## MgGeSe2 in P-3m1, trigonal
DFT (LDA) results
energy of formation: -0.69 eV/atom

## HIrS2 in R3m
DFT-r2SCAN results
energy of formation: -0.37 eV/atom

## Al2RbKS4 in Pm, monoclinic
SevenNet-0 (machine-learned potential) results
energy of formation: -1.29 eV/atom

## MgHgTe2 in C2/m
WC results
remark: doubtful: it includes the strain energy of another functional's geometry
energy of formation: -0.40 eV/atom

## NbZrSc2Ge2 in P-4m2, tetragonal
LDA+SOC results
remark: doubtful: it includes the strain energy of another functional's geometry
energy of formation: -0.70 eV/atom

## TaWNiCu in Pmmm
r2SCAN+rVV10 results
energy of formation: 0.11 eV/atom

## PdCoSrBaN in Imma, orthorhombic
SevenNet-0 (machine-learned potential) results
energy of formation: -0.45 eV/atom

## CdMgPd4Pt4 in C2/m, monoclinic
PET-OMat-S (machine-learned potential) results
energy of formation: -0.27 eV/atom

## Sn2ZnCoO6 in R3, rhombohedral
DFT-HSE06 results
energy of formation: -1.58 eV/atom

## Al2Pt4TiY in P-6m2, hexagonal
DFT-r2SCAN results
energy of formation: -1.14 eV/atom

## ThCr2Si2-type Co2SrSi2
DFT-HSE06 results
remark: doubtful: it includes the strain energy of another functional's geometry
energy of formation: -0.32 eV/atom

## LuGaAl2O6 in R3m
MACE-MPA-0 (machine-learned potential) results
energy of formation: -2.90 eV/atom